Formula, Space group, Case, Theory, Remark, Result
Sc3Pd2, "P4/mmm, tetragonal", "(101) slab, 12.8 Å film", DFT (r2SCAN), -, average distance from each atom to its closest neighbor 2.807 Å; vertical distance between the film's topmost and bottommost nuclei 11.94 Å; closest atom–atom distance 2.625 Å
MnCo5Ga2, "I4/mmm, tetragonal", -, PET-OMat-S (machine-learned potential), -, minimum optical phonon frequency ω_min at the Γ point (imaginary modes negative) 147.9 cm^-1
HfTi3C2, "P63/mmc, hexagonal", "neutral H interstitial defect, 48-atom cell", DFT (r2SCAN), -, DOS near E_F (about ±0.4 eV) 0.579 states/eV per atom
YScSe2, "R3m, rhombohedral", "(11-20) slab, 3.8 Å film", BEEF-vdW, -, work function 3.87 eV
InAlS2, "C2/m, monoclinic", "(110) slab, 15.2 Å film", DFT-LDA, -, γ_surf 0.71 J/m²
Ta2CrS5Se, "Cm, monoclinic", "2D sheet, 2 layers", HSE06+D3(BJ), doubtful, work function 5.78 eV
Sc3Se, Cmcm, "(001) surface, 8.5 Å film", vdW-DF3-opt2, -, work function 3.37 eV
LiCaBi, "Pnma, orthorhombic", "(100) slab, 11.5 Å film", mBEEF, -, calculated band gap E_g 0.70 eV
SmH2, Fm-3m, "(311) surface, 8.2 Å film", DFT (PBEsol), -, DOS near E_F (about ±0.2 eV) 2.763 states/eV per atom; spin polarisation in the vicinity of the Fermi level 97.15 %; maximum spin magnetic moment on a single atom 5.409 μB
Ba2OsH6, "Fm-3m, cubic", "neutral H vacancy, 36-atom cell, from the pure elements", SCAN, doubtful: it includes the strain energy of another functional's geometry, defect formation enthalpy ΔH_f 1.80 eV
AgBiOSe, "P4/nmm, tetragonal", -, MACE-MPA-0 (machine-learned potential), -, formation enthalpy -0.72 eV atom⁻¹
Pd6SnTe2, "P31m, trigonal", "Cl-on-Te substitution, 1 in 12", DFT (r2SCAN), doubtful: it includes the strain energy of another functional's geometry, substitutional energy 0.47 eV